compound & space group & functional & average volume per atom [Å^3/atom] \\
\hline
SrCu2O3 & Pmmn & PET-OMat-S (machine-learned potential) & 14 \\